{"formula": "KTaWO6", "sg": "Ima2", "case": "(001) slab", "xc": "DFT-r2SCAN", "surface energy [J/m²]": 0.68}